DFT results

TiBr3Cl [C2] by HSE06 → theoretical energy band gap 2.74 eV
CoNiSi2 [P21] by PET-OMat-S (machine-learned potential) → average volume per atom 11.1 Å^3/atom